Calculated properties

formula  symmetry  case  method  remark  result
Si dangling bond with N_3 back-bonding and an added F, near the Si3N4-on-GaN(1-100) interface  -  4.5 Å deep in a-Si3N4, measured from interface 1  HISS  one site in one model; the site was built around H, so may be tight; a lower structure may be missing; not checked against measurements  binding energy (positive if bound) relative to a free F atom (charge 0 before and after) 6.27 eV; binding energy (positive if bound) relative to a free F atom (Fermi level at the VBM of GaN) 2.68 eV; binding energy (positive if bound) relative to a free F atom (Fermi level at mid-gap of GaN) 4.70 eV; binding energy (positive if bound) relative to a free F atom (Fermi level at the CBM of GaN) 5.99 eV
migration of Cu atoms through the bulk iridium lattice  -  -  r2SCAN  this method missed its lab check  energy of the substitutional Cu above the most stable state of Cu there 0.00 eV; energy of the pair of substitutional Cu and a vacancy on Ir sites above the most stable state of Cu there 1.66 eV
a-InGaZnO (In:Ga:Zn = 5:1:6) with one O atom replaced by Cl  -  -  r2SCAN  a learned potential made the glass; not checked against measurements; a lower hop is often missed; one hop doesn't show how mobile it is; the sites that gave a value needn't be typical  standard deviation over sites of the lowest single-hop barrier (charge +1, Cl moves to another place) 0.80 eV
substitutional Ge on the Al sublattice at the Σ5 (310)/[001] STGB in θ-CuAl2  -  solute coverage of one atom per 0.91 nm²  PBEsol  not checked against measurements  Rice-Wang change in the work of separation per solute atom (negative if embrittling) (solute at its most stable site on either fracture surface) -0.39 eV
pristine (010) facet of β-phase Ga2O3  -  C atom (in CH3AlCl; bonded to 3 H and Al) of reacted AlMe2Cl (split into CH3AlCl (on Ga and O) and CH3 (on Ga)), surface coverage 0.73 nm⁻²  PBEsol ΔSCF on r2SCAN+rVV10 geometries  its lab check passed, but had no case like this; the surface is metastable, as it has a lower form; other products may be lower  core-level C 1s binding energy (from the vacuum level of the adsorbate-free surface, calibrated to one measured line) 289.39 eV
a-InGaZnO4 terminated by OH at an areal density of 6.9 nm⁻²  -  band of the O-H stretch of weakly hydrogen-bonded OH bonded to Ga (one mode per cell) at the reacting site before the step O-H* + TiCl4 → O-TiCl3* + HCl, simulation cell of 1.2 nm²  r2SCAN+rVV10  not checked against measurements; one small patch, and a learned potential made the glass  infrared intensity (per cell, field normal to the surface) 0.9 km/mol
α-cristobalite SiO2(101) with 4.9 single silanols per nm²  -  reaction O-SiH2(NEt2)* + NH3 → O-SiH(NH2)(NEt2)* + H2 (co-reactant's ligand exchange; following O-H* + SiH2(NEt2)2 → O-SiH2(NEt2)* + HNEt2; the grafted Si is bonded to one O of the surface), 1.63 nm² cell  r2SCAN+rVV10  -  length of the new Si-N bond in the product 1.75 Å; length of the new H-O bond in the product 1.01 Å
isolated slab with 6 metal-atom layers built from bulk ferroelectric Pca21 Hf0.5Zr0.5O2 in the (100) orientation  -  c the polar axis, planes alternately Hf and Zr, 1×2 in-plane supercell, bare, 2 Hf replaced by Sm and 1 missing O per 51 Å² cell, dopants in the middle layers  PBEsol on r2SCAN+rVV10 geometries  not checked against measurements; the doped film is only metastable; includes a rearrangement of a face; its sign can depend on which middle layer the dopants took  change on doping in the vacuum-level step (face with the higher vacuum level before doping minus face with the lower vacuum level before doping) -0.42 eV
Ge–Ge bond oxidation by H2O2 in water (Ge(GeH3)(SiH3)(OH)-GeH3 cluster model of SiGe)  -  one-step oxidation pathway at c_etchant = 1 M, model with 3 additional explicit H₂O  ωB97M-V/SMD//B3LYP-D4  this method missed its lab check; the change with temperature is unreliable; a lower path may exist; ωB97M-V's barriers for Ge and SiGe are far above those from measured etch rates  Gibbs energy barrier at 80 °C (largest rise from the reactants or any minimum reached first) 159.3 kJ/mol; log10 of the Eyring rate per bond in s⁻¹ (80 °C, 1 mol/L of etchant) -10.7
amorphous mixed oxide of indium, gallium and zinc in the atomic proportions 1:2:1  -  O atom (bonded to 1 In and 2 Ga; 3.14 Å from the defect) at interstitial H (charge +1; as a hydroxyl; nearest metals Ga at 2.4 Å, Zn at 2.6 Å, Ga at 2.7 Å, Ga at 3.3 Å and In at 3.4 Å)  r2SCAN  such values missed their lab check; a learned potential made the glass; the sign means little, as η is near 1  quadrupole coupling C_Q of ¹⁷O -3.74 MHz; field-gradient asymmetry η 0.95
Si3H8* → SiH3SiH2* + SiH3* on Si-terminated TaSi2(10-12) with 3.9 N(CH3)2 nm⁻² preadsorbed  -  A = 1.53 nm²  harmonic transition-state theory on r2SCAN+rVV10//rev-vdW-DF2  the same calculation in rev-vdW-DF2 missed its lab check on clean surfaces' barriers; the surface itself rearranges; an adsorbed state may be short-lived; the layer rearranges into a higher form than its reference, and a lower one may exist; only an estimate, as no saddle converged  log10 of the backward rate constant in s⁻¹ (300 °C, per site at unit coverages) -5.6
zinc blende CdTe  -  phosphorus–indium complex (PTe–InCd), q = 0, C3v  PBEsol at r2SCAN's lattice  -  bond length P-In (at the defect, 64-site cell, one k-point) 2.536 Å
an In vacancy with added 2 H near the interface of amorphous HfO2 on amorphous In2O3  -  0.8 Å into the amorphous In2O3 from interface 1  HSE06  one site in one model  net spin moment (charge state +4) 1 μB; largest Hirshfeld spin of one atom, on O (charge state +4) 0.49 μB
baddeleyite (ZrO2)  -  strontium–germanium complex (SrZr–GeZr), charge -2, atom: Sr with 7 O at 2.30 to 2.54 Å, part of the defect  r2SCAN ΔSCF  such values missed their lab check, which had only other elements  core-level Sr 3d binding-energy shift (relative to Sr on Zr's site at charge -2) 0.36 eV; initial-state part of the Sr 3d shift (relative to Sr on Zr's site at charge -2) 0.33 eV; final-state (screening) part of the Sr 3d shift (relative to Sr on Zr's site at charge -2) 0.03 eV
a shorted capacitor of tetragonal (P4mm) PbTiO3 (001) between Cu(001) electrodes  -  17 cation planes thick, ending in TiO2, fcc Cu strained to fit the film, abrupt single-domain model, planes counted from the interface that the polarization points away from  r2SCAN+rVV10  not checked against measurements; the electrode is strained by up to 8.7%  out-of-plane polar cation-anion offset in cation plane 7 0.25 Å; out-of-plane polar cation-anion offset in cation plane 8 0.31 Å; out-of-plane polar cation-anion offset in cation plane 9 0.25 Å; out-of-plane polar cation-anion offset in cation plane 10 0.31 Å; out-of-plane polar cation-anion offset in cation plane 11 0.25 Å; out-of-plane polar cation-anion offset in cation plane 12 0.31 Å
a-InZnO (In:Zn = 1:2)  -  Zn atom (bonded to 3 O; to 4 O without the defect; 3.00 Å from the defect) at an O vacancy (charge +2; the missing O was bonded to 2 In and 2 Zn; nearest metals Zn at 2.3 Å, Zn at 2.3 Å, In at 2.7 Å, In at 3.0 Å and Zn at 3.0 Å)  HSE06 on r2SCAN geometries  such values missed their lab check; a learned potential made the glass  quadrupole coupling C_Q of ⁶⁷Zn 51.7 MHz
amorphous mixed oxide of indium, gallium and zinc in the atomic proportions 1:3:6  -  H atom (neighbours Zn at 1.57 Å (which has 3 O), Zn at 1.85 Å (3 O); nearest O at 2.46 and 2.49 Å) at interstitial H (charge -1; as H on metal; nearest metals Zn at 1.6 Å, Zn at 1.8 Å, Ga at 2.5 Å, Zn at 3.1 Å and In at 3.2 Å)  LAK on r2SCAN geometries  such values missed their lab check, which had only other elements; a learned potential made the glass; usually not the lowest form at this charge  quadrupole coupling C_Q of ²H 0.068 MHz; field-gradient asymmetry η 0.34
the reaction Rh(CH2CHCH2)3* + O* → Rh(CH2CHCH2)2* + CH2CHCH2O* on Rh(111) precovered with 10.2 O per nm²  -  1.57 nm² cell  RPBE//rev-vdW-DF2  an adsorbed state may be short-lived; only an estimate, as no saddle converged  activation barrier from the separately adsorbed reactants 1.01 eV
a-InZnO (In:Zn = 2:1)  -  In atom (bonded to 6 O; 3.80 Å from the defect) at interstitial H (charge -1; as H on metal; nearest metals In at 1.8 Å, In at 1.9 Å, Zn at 2.6 Å, In at 3.2 Å and Zn at 3.5 Å)  r2SCAN  not checked against measurements; a learned potential made the glass; usually not the lowest form at this charge; without the cell's charged background, about 0.2 eV higher per unit of positive charge; with the core hole its sign may differ  initial-state In 1s binding-energy shift (relative to its element's mean in the defect-free film) -0.05 eV; initial-state In 1s binding-energy shift (relative to the same atom without the defect) 0.12 eV
hydroxylated (0001) slab of wurtzite ZnO (bridging OH: 5.6 nm⁻²)  -  O atom (in C4H10AlO; bonded to C and Al, and to Zn of the surface) of the adsorbed product of the step O-H* + AlMe2(OiPr) → O-AlMe(OiPr)* + CH4, surface coverage 0.92 nm⁻²  HSE06 ΔSCF on r2SCAN+rVV10 geometries  not checked against measurements; the slab has an unscreened polarization field; the product may have lower forms  core-level O 1s binding-energy shift (relative to O bonded to C and Al in gaseous AlMe2(OiPr)) -2.05 eV
Si(110) with an adlayer of H  -  band of the bend of GeH bonded to three Si (4 modes per cell) at the reacting site before the step H* + H* → H2(g) (at two top atoms that face each other across a trough (Ge-H and Ge-H)), simulation cell of 1.3 nm²  PBEsol  -  harmonic wavenumber (intensity-weighted mean) 548 cm-1
w-AlN  -  osmium substituting for aluminum (OsAl), charge -2, spin 3/2, about C3v symmetry, nucleus: Al with 4 N at 1.83 to 1.92 Å, 3.09 Å from the atom with the most spin, mean of 6 alike  r2SCAN on HSE06 geometries  the isotropic part lacks core polarization  isotropic ²⁷Al hyperfine coupling a -2.25 MHz; axial ²⁷Al hyperfine coupling b (A∥ = a + 2b) 0.62 MHz
gaseous Rh(NH2)2  -  name: diamidorhodium  G0W0@ωB97X-D3(BJ)//ωB97X-D3(BJ)  not checked against measurements  binding energy of occupied level 1 (counted from the highest, with levels of like energy grouped) 7.9 eV; binding energy of occupied level 2 (counted from the highest, with levels of like energy grouped) 8.0 eV; binding energy of occupied level 3 (counted from the highest, with levels of like energy grouped) 8.3 eV; binding energy of occupied level 4 (counted from the highest, with levels of like energy grouped) 8.6 eV; binding energy of occupied level 5 (counted from the highest, with levels of like energy grouped) 8.9 eV; binding energy of occupied level 6 (counted from the highest, with levels of like energy grouped) 9.1 eV
CH3Br on ZrSi2(021) (axes c < a < b), Si termination  -  -  optB88-vdW//rev-vdW-DF2  the same calculation in rev-vdW-DF2 missed its lab check  adsorption energy (negative if bound) -0.61 eV; formation energy (against CH4(g), HBr(g) and H2(g)) 0.12 eV
amorphous mixed oxide of indium, gallium and zinc in the atomic proportions 4:1:1  -  O atom (bonded to 1 In, 1 Ga and 1 Zn; 2.80 Å from the defect) at an O vacancy holding two H (charge +2; as one H on metal and a hydroxyl; the missing O was bonded to 4 In; nearest metals In at 2.1 Å, In at 2.3 Å, In at 2.5 Å, In at 2.6 Å and Ga at 3.3 Å)  r2SCAN  such values missed their lab check; a learned potential made the glass  quadrupole coupling C_Q of ¹⁷O 4.59 MHz; field-gradient asymmetry η 0.65
rutile GeO2  -  manganese substituting for germanium (MnGe), charge 0, spin 3/2, about D2h symmetry, nucleus: Ge with 6 O at 1.87 to 1.91 Å, 2.87 Å from the atom with the most spin, mean of 2 alike  r2SCAN on HSE06 geometries  the isotropic part lacks core polarization  isotropic ⁷³Ge hyperfine coupling a -6.28 MHz; axial ⁷³Ge hyperfine coupling b (A∥ = a + 2b) -0.25 MHz
Ru  Fm-3m  pulled along [100] under a steady isostatic pressure of 4 GPa, otherwise free to deform, stress and strain zeroed after pressurization  RPBE  past the first instability in r2SCAN  true tensile stress (at 7.5% tensile strain) 23.1 GPa; true tensile stress (at 10% tensile strain) 29.6 GPa; true tensile stress (at 12.5% tensile strain) 35.4 GPa; true tensile stress (at 15% tensile strain) 40.2 GPa; true tensile stress (at 17.5% tensile strain) 43.6 GPa; true tensile stress (at 20% tensile strain) 45.8 GPa
gaseous NI3  -  name: nitrogen triiodide  G0W0@ωB97X-D3(BJ)//ωB97X-D3(BJ)  -  binding energy of occupied level 1 (counted from the highest, with levels of like energy grouped) 9.0 eV; binding energy of occupied level 2 (counted from the highest, with levels of like energy grouped) 9.4 eV; binding energy of occupied level 3 (counted from the highest, with levels of like energy grouped) 9.8 eV; binding energy of occupied level 4 (counted from the highest, with levels of like energy grouped) 10.8 eV; binding energy of occupied level 5 (counted from the highest, with levels of like energy grouped) 13.1 eV; binding energy of occupied level 6 (counted from the highest, with levels of like energy grouped) 14.2 eV
the aqueous cleavage of the Si-O bond of Si(CH=CH2)(CH3)2-OSiH3 (a cluster model of a silylated oxide or low-k film) by water (helped by H3PO4)  -  3 further explicit waters, etchant at 1 mol/L, associative path  r2SCAN-D4/SMD//B3LYP-D4  this method missed its lab check; the change with temperature is unreliable  log10 of the Eyring rate per bond in s⁻¹ (80 °C, 1 mol/L of etchant) -4.2; log10 of the Eyring rate per bond in s⁻¹ (160 °C, 1 mol/L of etchant) -2.8
bare Ta(110)  -  O atom (bonded to 3 Ta of the surface) of reacted CO2 (split into CO (on Ta) and O (on Ta)), coverage 0.81 per nm²  PBEsol ΔSCF on r2SCAN+rVV10 geometries  not checked against measurements; other products may be lower  core-level O 1s binding-energy shift (relative to O bonded to C in gaseous CO2, after adding the adsorbate-free surface's work function) -5.92 eV
initially bare anatase TiO2(001), after adsorbing 7.0 HBr per nm²  -  removal of one surface atom as TiBr4(g), 1.28 nm² cell  RPBE//r2SCAN+rVV10  not checked against measurements; a rebuilt layer, which a real surface needn't reach; an upper bound; the starting surface has a lower form  removal energy (at the easiest site found, with any ligands taken from the surface) 0.09 eV
the transition state of the gas-phase protolysis Ta(CH3O)2Br3 + CH3OH → Ta(CH3O)3Br2 + HBr  -  singlet path  ωB97X-D3(BJ)  -  magnitude of the imaginary frequency 352 cm-1; total Hirshfeld charge on the first reactant's atoms 0.00 e